Computed values

HCO(ads) → CH(ads) + O(ads) on the Ru(10-15) surface by harmonic transition-state theory on r²SCAN+rVV10//rev-vdW-DF2 (remark: the same calculation in rev-vdW-DF2 missed its lab check on barriers) -> log10 of the forward rate coefficient in s⁻¹ at 200 °C 7.3, log10 of the forward rate coefficient in s⁻¹ at 300 °C 8.3, log10 of the forward rate coefficient in s⁻¹ at 400 °C 9.0, log10(k_rev/s⁻¹) at 300 °C, per site at unit coverages -1.2
reaction Mo(C6H6)2* + O* → Mo(cyclo[CCHCHCHCHCH])(C6H6)* + OH* on Mo(110) precovered with 4.6 O per nm², in-plane cell area 1.75 nm² by harmonic transition-state theory on rev-vdW-DF2 (remark: this method missed its lab check on clean surfaces' barriers; may be too fast, as any rise to the separated fragments isn't counted) -> log10 of the site-normalized forward rate constant in s⁻¹ at unit coverages, 200 °C -2.2, log10 of the site-normalized forward rate constant in s⁻¹ at unit coverages, 300 °C 0.5, log10 of the site-normalized forward rate constant in s⁻¹ at unit coverages, 400 °C 2.3